LDA run on Al4CdIn2La (P4/mmm, No. 123), uniaxial strain ∥ [110]: +3% finished: volume per atom = 22.1 Å³ per atom